When Mo6MnFeAl4C4 in Cm is calculated with PBEsol, the average DOS within approximately ±0.4 eV of the Fermi level is 0.547 states/eV per atom, the degree of spin polarisation around EF is -18.64 % and the largest atomic spin magnetic moment is 1.549 μ_B.
We ran PBEsol on ScLiTe2 in Imm2, orthorhombic and found that its atomic volume is 25 Å³ per atom.
When Co7Ni5 in Pmm2 (+2% uniaxial strain along [001]) is calculated with HISS, the average DOS within approximately ±0.4 eV of the Fermi level is 0.253 states/eV per atom, the degree of spin polarisation around EF is -14.70 % and the largest atomic spin magnetic moment is 2.312 μ_B.
When InPd in Cmcm, orthorhombic is calculated with r2SCAN, the B0 is 103 GPa.